Calculated properties

With scalar-relativistic r2SCAN, we obtain for a pair of neutral Co and Ba atoms in vacuum (lowest state found, φ defined by V(r) = (Z_1Z_2e²/4πε_0r)φ(r)) (remark: not checked against measurements; r2SCAN's free Co atom has a configuration that isn't the lowest in CCSD(T)) a screening function φ(1.6 Å) of 0.000347, a screening function φ(1.8 Å) of 3.8e-06, a screening function φ(2 Å) of -0.000107 and a screening function φ(2.2 Å) of -0.000185.
With scalar-relativistic r2SCAN, we obtain for a pair of neutral Li and Pb atoms in vacuum (lowest state found, φ defined by V(r) = (Z_1Z_2e²/4πε_0r)φ(r)) (remark: not checked against measurements) a screening function φ(0.125 Å) of 0.355, a screening function φ(0.15 Å) of 0.302, a screening function φ(0.2 Å) of 0.224, a screening function φ(0.25 Å) of 0.174, a screening function φ(0.3 Å) of 0.139 and a screening function φ(0.35 Å) of 0.111.
With scalar-relativistic r2SCAN, we obtain for a pair of neutral Xe and Os atoms in vacuum (lowest state found, φ defined by V(r) = (Z_1Z_2e²/4πε_0r)φ(r)) (remark: not checked against measurements; lacks spin-orbit coupling, which matters here) a screening function φ(1.2 Å) of 0.00284, a screening function φ(1.3 Å) of 0.00202, a screening function φ(1.4 Å) of 0.00143, a screening function φ(1.5 Å) of 0.00101, a screening function φ(1.6 Å) of 0.000712 and a screening function φ(1.8 Å) of 0.000346.
Calculations on a pair of neutral Ni and Sn atoms in vacuum (lowest state found, φ defined by V(r) = (Z_1Z_2e²/4πε_0r)φ(r)) with scalar-relativistic r2SCAN (remark: not checked against measurements) yield a screening function φ(2.2 Å) of -0.000260.
Calculations on a pair of neutral P and La atoms in vacuum (lowest state found, φ defined by V(r) = (Z_1Z_2e²/4πε_0r)φ(r)) with scalar-relativistic r2SCAN (remark: not checked against measurements; r2SCAN's free La atom has a configuration that isn't the lowest in CCSD(T)) yield a screening function φ(1 Å) of 0.0125, a screening function φ(1.1 Å) of 0.00939, a screening function φ(1.2 Å) of 0.00688, a screening function φ(1.3 Å) of 0.00490, a screening function φ(1.4 Å) of 0.00337 and a screening function φ(1.5 Å) of 0.00223.
With scalar-relativistic r2SCAN, we obtain for a pair of neutral Li and Sr atoms in vacuum (lowest state found, φ defined by V(r) = (Z_1Z_2e²/4πε_0r)φ(r)) (remark: not checked against measurements) a screening function φ(0.1 Å) of 0.484, a screening function φ(0.125 Å) of 0.419, a screening function φ(0.15 Å) of 0.364, a screening function φ(0.2 Å) of 0.280, a screening function φ(0.25 Å) of 0.224 and a screening function φ(0.3 Å) of 0.186.
Calculations on an isolated pair of neutral Ca and Cd atoms (lowest electronic state found, the interaction energy over the bare nuclei's repulsion) with scalar-relativistic r2SCAN (remark: not checked against measurements) yield a screening function φ(0.6 Å) of 0.0426, a screening function φ(0.7 Å) of 0.0287, a screening function φ(0.8 Å) of 0.0196, a screening function φ(0.9 Å) of 0.0138, a screening function φ(1 Å) of 0.0100 and a screening function φ(1.1 Å) of 0.00741.
With scalar-relativistic r2SCAN, we obtain for a pair of neutral Ni and Br atoms in vacuum (lowest state found, φ defined by V(r) = (Z_1Z_2e²/4πε_0r)φ(r)) (remark: not checked against measurements) a screening function φ(0.25 Å) of 0.177, a screening function φ(0.3 Å) of 0.141, a screening function φ(0.35 Å) of 0.109, a screening function φ(0.4 Å) of 0.0849, a screening function φ(0.45 Å) of 0.0680 and a screening function φ(0.5 Å) of 0.0554.
Calculations on an isolated pair of neutral In and Xe atoms (lowest electronic state found, the interaction energy over the bare nuclei's repulsion) with scalar-relativistic r2SCAN (remark: not checked against measurements) yield a screening function φ(1.4 Å) of 0.00230, a screening function φ(1.5 Å) of 0.00174, a screening function φ(1.6 Å) of 0.00132, a screening function φ(1.8 Å) of 0.000758, a screening function φ(2 Å) of 0.000435 and a screening function φ(2.2 Å) of 0.000248.
With scalar-relativistic r2SCAN, we obtain for a pair of neutral Ti and Xe atoms in vacuum (lowest state found, φ defined by V(r) = (Z_1Z_2e²/4πε_0r)φ(r)) (remark: not checked against measurements; r2SCAN's free Ti atom has a configuration that isn't the lowest in CCSD(T)) a screening function φ(2.8 Å) of 1.98e-05 and a screening function φ(3 Å) of 2.02e-06.
Calculations on a pair of neutral N and Cr atoms in vacuum (lowest state found, φ defined by V(r) = (Z_1Z_2e²/4πε_0r)φ(r)) with scalar-relativistic r2SCAN (remark: not checked against measurements) yield a screening function φ(0.35 Å) of 0.145, a screening function φ(0.4 Å) of 0.119, a screening function φ(0.45 Å) of 0.0983, a screening function φ(0.5 Å) of 0.0798, a screening function φ(0.6 Å) of 0.0509 and a screening function φ(0.7 Å) of 0.0315.
Calculations on a pair of neutral Ta and Os atoms in vacuum (lowest state found, φ defined by V(r) = (Z_1Z_2e²/4πε_0r)φ(r)) with scalar-relativistic r2SCAN (remark: not checked against measurements; lacks spin-orbit coupling, which matters here) yield a screening function φ(1.1 Å) of 0.00219, a screening function φ(1.2 Å) of 0.00140, a screening function φ(1.3 Å) of 0.000867, a screening function φ(1.4 Å) of 0.000503, a screening function φ(1.5 Å) of 0.000257 and a screening function φ(1.6 Å) of 9.24e-05.
With scalar-relativistic r2SCAN, we obtain for a pair of neutral Mn and Nb atoms in vacuum (lowest state found, φ defined by V(r) = (Z_1Z_2e²/4πε_0r)φ(r)) (remark: not checked against measurements) a screening function φ(0.25 Å) of 0.177, a screening function φ(0.3 Å) of 0.140, a screening function φ(0.35 Å) of 0.109, a screening function φ(0.4 Å) of 0.0864, a screening function φ(0.45 Å) of 0.0698 and a screening function φ(0.5 Å) of 0.0567.
With scalar-relativistic r2SCAN, we obtain for a pair of neutral Al and Re atoms in vacuum (lowest state found, φ defined by V(r) = (Z_1Z_2e²/4πε_0r)φ(r)) (remark: not checked against measurements; lacks spin-orbit coupling, which matters here) a screening function φ(0.9 Å) of 0.0114, a screening function φ(1 Å) of 0.00808, a screening function φ(1.1 Å) of 0.00569, a screening function φ(1.2 Å) of 0.00399, a screening function φ(1.3 Å) of 0.00281 and a screening function φ(1.4 Å) of 0.00194.
Calculations on a pair of neutral C and Y atoms in vacuum (lowest state found, φ defined by V(r) = (Z_1Z_2e²/4πε_0r)φ(r)) with scalar-relativistic r2SCAN (remark: not checked against measurements) yield a screening function φ(1.5 Å) of -0.000378 and a screening function φ(1.6 Å) of -0.00110.
Calculations on a pair of neutral Fe and In atoms in vacuum (lowest state found, φ defined by V(r) = (Z_1Z_2e²/4πε_0r)φ(r)) with scalar-relativistic r2SCAN (remark: not checked against measurements) yield a screening function φ(0.7 Å) of 0.0229, a screening function φ(0.8 Å) of 0.0158, a screening function φ(0.9 Å) of 0.0114, a screening function φ(1 Å) of 0.00819, a screening function φ(1.1 Å) of 0.00590 and a screening function φ(1.2 Å) of 0.00420.
Calculations on a pair of neutral Ne and As atoms in vacuum (lowest state found, φ defined by V(r) = (Z_1Z_2e²/4πε_0r)φ(r)) with scalar-relativistic r2SCAN (remark: not checked against measurements) yield a screening function φ(1.6 Å) of 0.00165, a screening function φ(1.8 Å) of 0.00117, a screening function φ(2 Å) of 0.000754, a screening function φ(2.2 Å) of 0.000442, a screening function φ(2.4 Å) of 0.000252 and a screening function φ(2.6 Å) of 0.000139.
Calculations on a pair of neutral Sr and Rh atoms in vacuum (lowest state found, φ defined by V(r) = (Z_1Z_2e²/4πε_0r)φ(r)) with scalar-relativistic r2SCAN (remark: not checked against measurements) yield a screening function φ(1.3 Å) of 0.00221, a screening function φ(1.4 Å) of 0.00140, a screening function φ(1.5 Å) of 0.000834, a screening function φ(1.6 Å) of 0.000446, a screening function φ(1.8 Å) of 1.61e-05 and a screening function φ(2 Å) of -0.000149.
With scalar-relativistic r2SCAN, we obtain for an isolated pair of neutral K and Zn atoms (lowest electronic state found, the interaction energy over the bare nuclei's repulsion) (remark: not checked against measurements) a screening function φ(1.8 Å) of 0.00118, a screening function φ(2 Å) of 0.000784, a screening function φ(2.2 Å) of 0.000529, a screening function φ(2.4 Å) of 0.000343, a screening function φ(2.6 Å) of 0.000194 and a screening function φ(2.8 Å) of 9.04e-05.
With scalar-relativistic r2SCAN, we obtain for a pair of neutral Ar and Ca atoms in vacuum (lowest state found, φ defined by V(r) = (Z_1Z_2e²/4πε_0r)φ(r)) (remark: not checked against measurements) a screening function φ(0.2 Å) of 0.274, a screening function φ(0.25 Å) of 0.220, a screening function φ(0.3 Å) of 0.178, a screening function φ(0.35 Å) of 0.142, a screening function φ(0.4 Å) of 0.116 and a screening function φ(0.45 Å) of 0.0958.
Calculations on an isolated pair of neutral Fe and Sn atoms (lowest electronic state found, the interaction energy over the bare nuclei's repulsion) with scalar-relativistic r2SCAN (remark: not checked against measurements) yield a screening function φ(0.7 Å) of 0.0231, a screening function φ(0.8 Å) of 0.0161, a screening function φ(0.9 Å) of 0.0116, a screening function φ(1 Å) of 0.00838, a screening function φ(1.1 Å) of 0.00596 and a screening function φ(1.2 Å) of 0.00418.
Calculations on a pair of neutral Ne and Pd atoms in vacuum (lowest state found, φ defined by V(r) = (Z_1Z_2e²/4πε_0r)φ(r)) with scalar-relativistic r2SCAN (remark: not checked against measurements) yield a screening function φ(0.2 Å) of 0.259, a screening function φ(0.25 Å) of 0.199, a screening function φ(0.3 Å) of 0.156, a screening function φ(0.35 Å) of 0.125, a screening function φ(0.4 Å) of 0.103 and a screening function φ(0.45 Å) of 0.0844.
With scalar-relativistic r2SCAN, we obtain for an isolated pair of neutral Pd and Cd atoms (lowest electronic state found, the interaction energy over the bare nuclei's repulsion) (remark: not checked against measurements) a screening function φ(1.4 Å) of 0.00192, a screening function φ(1.5 Å) of 0.00131, a screening function φ(1.6 Å) of 0.000866, a screening function φ(1.8 Å) of 0.000331, a screening function φ(2 Å) of 7.19e-05 and a screening function φ(2.2 Å) of -4.48e-05.
Calculations on a pair of neutral Ne and Na atoms in vacuum (lowest state found, φ defined by V(r) = (Z_1Z_2e²/4πε_0r)φ(r)) with scalar-relativistic r2SCAN (remark: not checked against measurements) yield a screening function φ(0.1 Å) of 0.528, a screening function φ(0.125 Å) of 0.464, a screening function φ(0.15 Å) of 0.411, a screening function φ(0.2 Å) of 0.332, a screening function φ(0.25 Å) of 0.270 and a screening function φ(0.3 Å) of 0.217.
With scalar-relativistic r2SCAN, we obtain for a pair of neutral C and Ga atoms in vacuum (lowest state found, φ defined by V(r) = (Z_1Z_2e²/4πε_0r)φ(r)) (remark: not checked against measurements) a screening function φ(1.5 Å) of -0.000184 and a screening function φ(1.6 Å) of -0.00108.
Calculations on an isolated pair of neutral Na and Kr atoms (lowest electronic state found, the interaction energy over the bare nuclei's repulsion) with scalar-relativistic r2SCAN (remark: not checked against measurements) yield a screening function φ(0.5 Å) of 0.0729, a screening function φ(0.6 Å) of 0.0515, a screening function φ(0.7 Å) of 0.0355, a screening function φ(0.8 Å) of 0.0247, a screening function φ(0.9 Å) of 0.0178 and a screening function φ(1 Å) of 0.0134.
Calculations on a pair of neutral Ti and Cd atoms in vacuum (lowest state found, φ defined by V(r) = (Z_1Z_2e²/4πε_0r)φ(r)) with scalar-relativistic r2SCAN (remark: not checked against measurements) yield a screening function φ(0.3 Å) of 0.139, a screening function φ(0.35 Å) of 0.109, a screening function φ(0.4 Å) of 0.0874, a screening function φ(0.45 Å) of 0.0710, a screening function φ(0.5 Å) of 0.0586 and a screening function φ(0.6 Å) of 0.0400.
With scalar-relativistic r2SCAN, we obtain for an isolated pair of neutral V and Re atoms (lowest electronic state found, the interaction energy over the bare nuclei's repulsion) (remark: not checked against measurements; r2SCAN's free V atom has a configuration that isn't the lowest in CCSD(T); lacks spin-orbit coupling, which matters here) a screening function φ(1 Å) of 0.00493, a screening function φ(1.1 Å) of 0.00311, a screening function φ(1.2 Å) of 0.00187, a screening function φ(1.3 Å) of 0.00104, a screening function φ(1.4 Å) of 0.000487 and a screening function φ(1.5 Å) of 0.000142.
Calculations on an isolated pair of neutral Cr and Xe atoms (lowest electronic state found, the interaction energy over the bare nuclei's repulsion) with scalar-relativistic r2SCAN (remark: not checked against measurements) yield a screening function φ(0.7 Å) of 0.0245, a screening function φ(0.8 Å) of 0.0176, a screening function φ(0.9 Å) of 0.0130, a screening function φ(1 Å) of 0.00953, a screening function φ(1.1 Å) of 0.00691 and a screening function φ(1.2 Å) of 0.00510.
With scalar-relativistic r2SCAN, we obtain for an isolated pair of neutral Mg atoms (lowest electronic state found, the interaction energy over the bare nuclei's repulsion) (remark: not checked against measurements) a screening function φ(0.1 Å) of 0.519, a screening function φ(0.125 Å) of 0.456, a screening function φ(0.15 Å) of 0.405, a screening function φ(0.2 Å) of 0.323, a screening function φ(0.25 Å) of 0.256 and a screening function φ(0.3 Å) of 0.204.
With scalar-relativistic r2SCAN, we obtain for an isolated pair of neutral Cu and Pd atoms (lowest electronic state found, the interaction energy over the bare nuclei's repulsion) (remark: not checked against measurements) a screening function φ(0.3 Å) of 0.131, a screening function φ(0.35 Å) of 0.103, a screening function φ(0.4 Å) of 0.0816, a screening function φ(0.45 Å) of 0.0660, a screening function φ(0.5 Å) of 0.0534 and a screening function φ(0.6 Å) of 0.0333.
Calculations on an isolated pair of neutral C and I atoms (lowest electronic state found, the interaction energy over the bare nuclei's repulsion) with scalar-relativistic r2SCAN (remark: not checked against measurements) yield a screening function φ(1.8 Å) of -0.000989 and a screening function φ(2 Å) of -0.00137.